Calculated properties

DFT (r2SCAN) gives an O atom (bonded to 2 In, 1 Ga and 1 Zn; to 2 In and 1 Ga without the defect; 2.52 Å from the defect) at an O vacancy holding one H (charge -1; as H on metal; the missing O was bonded to 2 In and 2 Zn; nearest metals Zn at 1.7 Å, In at 1.8 Å, Zn at 2.0 Å, In at 2.4 Å and In at 3.5 Å) in non-crystalline In–Ga–Zn oxide with [In]:[Ga]:[Zn] = 2:1:3 (remark: such values missed their lab check; a learned potential made the glass; it may ionize in a larger cell; metals trap two of the electrons, and in HSE06 such forms are almost never as stable as charge +1) a ¹⁷O QCC (C_Q) of -4.16 MHz and an asymmetry parameter η of the electric field gradient tensor of 0.62.

LAK on r2SCAN geometries predicts that an O atom (bonded to 2 Ga and 1 Zn; 3.85 Å from the defect) at interstitial H (charge +1; as a hydroxyl; nearest metals Ga at 2.3 Å, Zn at 2.4 Å, Zn at 2.8 Å, Ga at 3.0 Å and Ga at 3.3 Å) in a-Ga-Zn-O (cation ratio Ga:Zn = 5:1) (remark: such values missed their lab check; a learned potential made the glass) has a ¹⁷O QCC (C_Q) of 6.29 MHz.

DFT (r2SCAN) predicts that an O atom (bonded to 2 Ga and 2 Zn; 3.38 Å from the defect) at an O vacancy (charge 0; the missing O was bonded to 1 Ga and 2 Zn; nearest metals Ga at 1.5 Å, Zn at 1.8 Å, Zn at 2.1 Å, Ga at 2.8 Å and Ga at 3.3 Å) in a-Ga-Zn-O (cation ratio Ga:Zn = 1:1) (remark: such values missed their lab check; a learned potential made the glass) has a ¹⁷O QCC (C_Q) of -4.17 MHz and an asymmetry parameter η of the electric field gradient tensor of 0.50.

DFT (r2SCAN) gives an O atom (bonded to 3 In and 1 Ga; 2.74 Å from the defect) at interstitial H (charge -1; as H on metal; nearest metals In at 1.7 Å, In at 2.1 Å, In at 2.9 Å, Ga at 3.0 Å and In at 3.6 Å) in a-In-Ga-O (cation ratio In:Ga = 3:1) (remark: such values missed their lab check; a learned potential made the glass; usually not the lowest form at this charge; includes a lasting rearrangement of the glass) a ¹⁷O QCC (C_Q) of 2.91 MHz and an asymmetry parameter η of the electric field gradient tensor of 0.58.

HSE06 on r2SCAN geometries predicts that an O atom (bonded to 3 Ga; 3.11 Å from the defect) at interstitial H (charge -1; as a hydroxyl; nearest metals Ga at 2.3 Å, Ga at 2.5 Å, Ga at 2.6 Å, Ga at 2.7 Å and Ga at 2.9 Å) in a-In-Ga-O (cation ratio In:Ga = 1:5) (remark: such values missed their lab check; a learned potential made the glass; metals trap two of the electrons, and in HSE06 such forms are almost never as stable as charge +1; includes a lasting rearrangement of the glass) has a ¹⁷O QCC (C_Q) of 6.18 MHz.

DFT (r2SCAN) predicts that an O atom (bonded to 1 In, 1 Ga and 1 Zn; 2.78 Å from the defect) at interstitial H (charge -1; as H on metal; nearest metals Ga at 1.6 Å, Zn at 2.4 Å, Ga at 2.8 Å, Zn at 2.9 Å and Ga at 3.0 Å) in non-crystalline In–Ga–Zn oxide with [In]:[Ga]:[Zn] = 1:4:1 (remark: such values missed their lab check; a learned potential made the glass; usually not the lowest form at this charge) has a ¹⁷O QCC (C_Q) of 5.23 MHz and an asymmetry parameter η of the electric field gradient tensor of 0.08.

r2SCAN with semicore states gives an O atom (bonded to 3 In at 1.99 to 2.13 Å) in non-crystalline In–Ga–Zn oxide with [In]:[Ga]:[Zn] = 3:1:1 (quenched structure 6, no defects) (remark: such values missed their lab check; a learned potential made the glass; the sign means little, as η is near 1) a ¹⁷O QCC (C_Q) of 4.61 MHz.

DFT (r2SCAN) gives an O atom (bonded to 3 In and 1 Zn; to 3 In and 2 Zn without the defect; 2.19 Å from the defect) at an O vacancy holding one H (charge +1; as H on metal; the missing O was bonded to 2 In, 1 Ga and 1 Zn; nearest metals Ga at 1.8 Å, Zn at 2.1 Å, In at 2.2 Å, In at 2.5 Å and In at 3.4 Å) in non-crystalline In–Ga–Zn oxide with [In]:[Ga]:[Zn] = 3:2:1 (remark: such values missed their lab check; a learned potential made the glass) a ¹⁷O QCC (C_Q) of -3.39 MHz and an asymmetry parameter η of the electric field gradient tensor of 0.50.

HSE06 on r2SCAN geometries gives an O atom (neighbours Zn at 1.93 Å (which has 4 O), Zn at 1.93 Å (4 O), Zn at 1.93 Å (4 O); 3.76 Å from the defect) at an O vacancy holding one H (charge +1; as H on metal; the missing O was bonded to 1 Ga and 2 Zn; nearest metals Ga at 1.7 Å, Zn at 1.9 Å, Zn at 2.1 Å, Ga at 3.2 Å and Zn at 3.2 Å) in a-Ga-Zn-O (cation ratio Ga:Zn = 1:5) (remark: such values missed their lab check; a learned potential made the glass) a ¹⁷O QCC (C_Q) of 5.28 MHz and an asymmetry parameter η of the electric field gradient tensor of 0.63.

r2SCAN with semicore states gives an O atom (bonded to 2 Ga and 1 Zn at 1.87 to 1.96 Å) in a-Ga-Zn-O (cation ratio Ga:Zn = 2:1) (quenched structure 6, no defects) (remark: such values missed their lab check; a learned potential made the glass) a ¹⁷O QCC (C_Q) of 5.28 MHz.

HSE06 on r2SCAN geometries predicts that an O atom (bonded to 2 Ga and 1 Zn; 3.60 Å from the defect) at interstitial H (charge -1; as a hydroxyl; nearest metals Zn at 2.4 Å, In at 2.6 Å, Ga at 2.6 Å, Ga at 2.6 Å and Zn at 2.7 Å) in amorphous In-Ga-Zn oxide (In:Ga:Zn = 1:3:6) (remark: such values missed their lab check; a learned potential made the glass; metals trap two of the electrons, and in HSE06 such forms are almost never as stable as charge +1) has a ¹⁷O QCC (C_Q) of 5.34 MHz.

HSE06 on r2SCAN geometries gives an O atom (bonded to 2 In and 2 Zn; 3.38 Å from the defect) at an O vacancy holding two H (charge 0; as two H on metals; the missing O was bonded to 3 In and 1 Zn; nearest metals In at 2.0 Å, Zn at 2.1 Å, In at 2.2 Å, In at 2.3 Å and Zn at 3.6 Å) in non-crystalline In–Ga–Zn oxide with [In]:[Ga]:[Zn] = 2:1:2 (remark: such values missed their lab check; a learned potential made the glass; the sign means little, as η is near 1) a ¹⁷O QCC (C_Q) of 2.28 MHz.

DFT (r2SCAN) predicts that an O atom (bonded to 1 In, 1 Ga and 1 Zn; 3.30 Å from the defect) at an O vacancy (charge +2; the missing O was bonded to 1 In, 1 Ga and 2 Zn; nearest metals Zn at 2.2 Å, Zn at 2.4 Å, Ga at 2.5 Å, In at 2.6 Å and Ga at 3.5 Å) in amorphous InGaZnO4 (remark: such values missed their lab check; a learned potential made the glass; the sign means little, as η is near 1) has a ¹⁷O QCC (C_Q) of 5.11 MHz and an asymmetry parameter η of the electric field gradient tensor of 0.91.

DFT (r2SCAN) predicts that an O atom (bonded to 2 In and 2 Ga; 3.06 Å from the defect) at interstitial H (charge +1; as a hydroxyl; nearest metals Ga at 2.5 Å, Ga at 2.5 Å, Zn at 2.9 Å, In at 3.0 Å and In at 4.0 Å) in non-crystalline In–Ga–Zn oxide with [In]:[Ga]:[Zn] = 1:2:1 (remark: such values missed their lab check; a learned potential made the glass; includes a lasting rearrangement of the glass) has a ¹⁷O QCC (C_Q) of -2.86 MHz and an asymmetry parameter η of the electric field gradient tensor of 0.63.

HSE06 on r2SCAN geometries gives an O atom (bonded to 2 In and 1 Ga; 4.00 Å from the defect) at interstitial H (charge -1; as a hydroxyl; nearest metals In at 2.5 Å, In at 2.5 Å, In at 2.6 Å, In at 2.8 Å and Ga at 3.0 Å) in a-In-Ga-O (cation ratio In:Ga = 1:1) (remark: such values missed their lab check; a learned potential made the glass; metals trap two of the electrons, and in HSE06 such forms are almost never as stable as charge +1; includes a lasting rearrangement of the glass) a ¹⁷O QCC (C_Q) of 6.03 MHz.

DFT (r2SCAN) predicts that an O atom (bonded to 1 In and 3 Zn; 2.87 Å from the defect) at an O vacancy holding two H (charge +2; as one H on metal and a hydroxyl; the missing O was bonded to 1 Ga and 3 Zn; nearest metals Zn at 1.8 Å, Zn at 1.9 Å, Ga at 2.2 Å, Zn at 2.9 Å and Ga at 3.3 Å) in non-crystalline In–Ga–Zn oxide with [In]:[Ga]:[Zn] = 1:3:2 (remark: such values missed their lab check; a learned potential made the glass) has a ¹⁷O QCC (C_Q) of 2.81 MHz and an asymmetry parameter η of the electric field gradient tensor of 0.60.

HSE06 on r2SCAN geometries predicts that an O atom (bonded to 1 In and 2 Ga; 2.62 Å from the defect) at interstitial H (charge -1; as H on metal; nearest metals In at 1.8 Å, In at 2.0 Å, Ga at 2.7 Å, Ga at 2.9 Å and Ga at 3.0 Å) in a-In-Ga-O (cation ratio In:Ga = 1:2) (remark: such values missed their lab check; a learned potential made the glass; usually not the lowest form at this charge) has a ¹⁷O QCC (C_Q) of 4.58 MHz.

LAK on r2SCAN geometries gives an O atom (bonded to 1 In and 2 Ga; 1.95 Å from the defect) at interstitial H (charge +1; as a hydroxyl; nearest metals Ga at 2.5 Å, In at 2.6 Å, Ga at 2.7 Å, In at 2.9 Å and Ga at 2.9 Å) in non-crystalline In–Ga–Zn oxide with [In]:[Ga]:[Zn] = 2:3:1 (remark: such values missed their lab check; a learned potential made the glass) a ¹⁷O QCC (C_Q) of -4.71 MHz.

DFT (r2SCAN) predicts that an O atom (bonded to 2 In, 1 Ga and 1 Zn; 3.78 Å from the defect) at an O vacancy (charge 0; the missing O was bonded to 3 In; nearest metals In at 1.5 Å, In at 2.3 Å, In at 2.8 Å, In at 3.8 Å and In at 3.9 Å) in non-crystalline In–Ga–Zn oxide with [In]:[Ga]:[Zn] = 4:1:1 (remark: such values missed their lab check; a learned potential made the glass; includes a lasting rearrangement of the glass) has a ¹⁷O QCC (C_Q) of -2.98 MHz and an asymmetry parameter η of the electric field gradient tensor of 0.78.

HSE06 on r2SCAN geometries gives an O atom (bonded to 2 In and 2 Ga; 2.91 Å from the defect) at an O vacancy (charge +2; the missing O was bonded to 2 In and 1 Ga; nearest metals In at 2.0 Å, In at 2.3 Å, Ga at 2.5 Å, In at 3.1 Å and In at 3.4 Å) in non-crystalline In–Ga–Zn oxide with [In]:[Ga]:[Zn] = 2:1:1 (remark: such values missed their lab check; a learned potential made the glass; includes a lasting rearrangement of the glass) a ¹⁷O QCC (C_Q) of 3.44 MHz.

DFT (r2SCAN) gives an O atom (bonded to 2 Ga and 1 Zn; 3.05 Å from the defect) at an O vacancy (charge +2; the missing O was bonded to 2 Ga and 1 Zn; nearest metals Zn at 2.8 Å, Ga at 2.9 Å, Ga at 3.0 Å, Zn at 3.0 Å and Ga at 3.3 Å) in a-Ga-Zn-O (cation ratio Ga:Zn = 1:2) (remark: such values missed their lab check; a learned potential made the glass; includes a lasting rearrangement of the glass) a ¹⁷O QCC (C_Q) of 5.31 MHz and an asymmetry parameter η of the electric field gradient tensor of 0.65.

r2SCAN with semicore states gives an O atom (bonded to 4 In at 2.10 to 2.35 Å) in amorphous In2O3 (defect-free, quenched sample 7) (remark: such values missed their lab check; a learned potential made the glass) a ¹⁷O QCC (C_Q) of 2.13 MHz.

r2SCAN with semicore states predicts that an O atom (bonded to 2 In and 1 Ga at 1.95 to 2.13 Å) in a-In-Ga-O (cation ratio In:Ga = 2:1) (quenched structure 6, no defects) (remark: such values missed their lab check; a learned potential made the glass) has a ¹⁷O QCC (C_Q) of 5.89 MHz.

r2SCAN with semicore states predicts that an O atom (bonded to 3 In and 1 Ga at 1.86 to 2.41 Å) in non-crystalline In–Ga–Zn oxide with [In]:[Ga]:[Zn] = 10:1:1 (quenched structure 5, no defects) (remark: such values missed their lab check; a learned potential made the glass) has a ¹⁷O QCC (C_Q) of 3.79 MHz.

HSE06 on r2SCAN geometries predicts that an O atom (bonded to 2 In and 2 Zn; 3.00 Å from the defect) at interstitial H (charge -1; as H on metal; nearest metals Zn at 1.7 Å, In at 2.0 Å, Zn at 2.8 Å, In at 3.3 Å and Zn at 3.4 Å) in amorphous In-Ga-Zn oxide (In:Ga:Zn = 1:1:4) (remark: such values missed their lab check; a learned potential made the glass; usually not the lowest form at this charge) has a ¹⁷O QCC (C_Q) of 3.46 MHz.

LAK on r2SCAN geometries predicts that an O atom (bonded to 2 In and 2 Zn at 1.98 to 2.29 Å) in a-In-Zn-O (cation ratio In:Zn = 1:5) (quenched structure 5, no defects) (remark: such values missed their lab check; a learned potential made the glass) has a ¹⁷O QCC (C_Q) of -2.67 MHz.

r2SCAN with semicore states predicts that an O atom (bonded to 3 In and 1 Zn at 2.06 to 2.25 Å) in a-In-Zn-O (cation ratio In:Zn = 5:1) (quenched structure 5, no defects) (remark: such values missed their lab check; a learned potential made the glass) has a ¹⁷O QCC (C_Q) of -3.64 MHz.

r2SCAN with semicore states predicts that an O atom (bonded to 1 In and 4 Zn at 2.04 to 2.21 Å) in amorphous In-Zn oxide (In:Zn = 1:1) (defect-free, quenched sample 5) (remark: such values missed their lab check; a learned potential made the glass) has a ¹⁷O QCC (C_Q) of 1.32 MHz.

DFT (r2SCAN) predicts that an O atom (neighbours Zn at 2.06 Å (which has 4 O), In at 2.12 Å (5 O), In at 2.16 Å (5 O), In at 2.52 Å (6 O); 1.9 Å from the defect) at an O vacancy (charge +2; the missing O was bonded to 3 In; nearest metals In at 1.9 Å, In at 2.2 Å, In at 2.5 Å, In at 3.0 Å and In at 3.2 Å) in a-In-Zn-O (cation ratio In:Zn = 2:1) (remark: such values missed their lab check; a learned potential made the glass) has a ¹⁷O QCC (C_Q) of -2.23 MHz and an asymmetry parameter η of the electric field gradient tensor of 0.33.

LAK on r2SCAN geometries gives an O atom (bonded to 3 Ga; 3.99 Å from the defect) at an O vacancy (charge +2; the missing O was bonded to 3 Ga; nearest metals Ga at 2.4 Å, Ga at 2.5 Å, Ga at 2.7 Å, Ga at 3.1 Å and Ga at 3.7 Å) in Ga2O3 in the amorphous phase (remark: such values missed their lab check; a learned potential made the glass; includes a lasting rearrangement of the glass) a ¹⁷O QCC (C_Q) of 4.74 MHz.